Computed values

| Crystal | Space group | Case | expt. | Theory | Remark | Result |
|---|---|---|---|---|---|---|
| MoIr | P-6m2 | - | - | DFT-r2SCAN | - | DOS within ~0.2 eV of EF 0.735 states/eV per atom; mean Fermi velocity ⟨vF⟩ 6.091 10⁵ m/s |
| diamond (carbon) | - | (111)-plane biaxial strain: -0.5% | unstrained C (diamond, Fd-3m): highest zone-centre phonon = 1332 cm⁻¹ (single crystal, T2g, Raman) | AIREBO (force field) | without LO-TO splitting | highest optical phonon frequency at Γ 1662 cm-1 |
| rhombohedral ordered Sn0.75Si0.25O2 | R-3 | (0001)-plane biaxial strain: +1.6% | - | DFT-PBEsol | - | εzz (z normal to the (0001) plane) -0.815 % |
| PbZn2PSb | P4mm | - | - | DFT-PBE | - | DOS within ~0.2 eV of EF 0.373 states/eV per atom |